## TiW<sub>2</sub>NiSi<sub>4</sub> (Pm), +2.4% uniaxial strain along [010]
hybrid DFT (HSE06) results
volume per atom: 14 Å^3/atom

## Ag<sub>8</sub>Tl (I4/mmm)
BEEF-vdW results
remark: doubtful: the k-mesh, or the interpolation on it, may be too coarse
near-Fermi-level density of states (DOS, window half-width ≈ 0.2 eV): 0.287 states/eV per atom

## Ga<sub>2</sub>PN (Amm2)
rev-vdW-DF2 results
near-Fermi-level density of states (DOS, window half-width ≈ 0.2 eV): 0.030 states/eV per atom

## TaSn (I4/mmm)
DFT (PBEsol) results
volume per atom: 22 Å^3/atom

## PtTa2S4Se2 (C2/m)
OFR2 results
near-Fermi-level density of states (DOS, window half-width ≈ 0.2 eV): 0.147 states/eV per atom

## ScCoGa<sub>5</sub> (P4/mmm)
PBEsol+DMFT results
calculated band gap E<sub>g</sub>: 0.0 eV

## TaNbInC (P-3m1)
hybrid DFT (HSE06) results
C<sub>33</sub>: 309.6 GPa
C<sub>44</sub>: 125.3 GPa
Poisson's ratio (Hill): 0.240
polycrystalline longitudinal sound velocity: 5.626 km/s
polycrystalline transverse sound velocity: 3.291 km/s
Debye temperature from elastic wave velocities: 435.5 K

## MgTiCdGa (Pmmm), -1.5% biaxial strain in the (010) plane, other dimensions held
hybrid DFT (HSE06) results
calculated band gap E<sub>g</sub>: 0.0 eV